Q: What does GGA-PBE give for Ru<sub>3</sub>Ni<sub>3</sub>P<sub>4</sub> [Pmm2, #25] (uniaxial strain ε = +1.6% along [001])?
A: The volume per atom is 13.0 A^3/atom.